Computed values

clean Si(001)-2×1, reaction AsH2C(CH3)3(g) → AsHC(CH3)3* + H* (dissociative adsorption) at neighbouring atoms of two dimers in one row (bare Si and bare Si), 2.36 nm² cell by transition-state theory on RPBE//r2SCAN+rVV10 (remark: r2SCAN+rVV10 missed its lab check on barriers; the path was followed in a higher electronic state) => log10(k/s⁻¹) from the adsorbed state at 400 °C 11.4, log10(k/s⁻¹) from the adsorbed state at 600 °C 11.8, log10(k/s⁻¹) from the adsorbed state at 800 °C 12.0, log10(k/s⁻¹) from the adsorbed state at 1000 °C 12.1